Computed values

At the r2SCAN+SOC level, hexagonal TaSi2C3 (space group P63mc) shows a cell volume per atom of 11.6 Å³/atom.

At the DFT-HSE06 level, Ti4AsN2S (space group P-6m2) shows a calculated E_gap of 0.00 eV.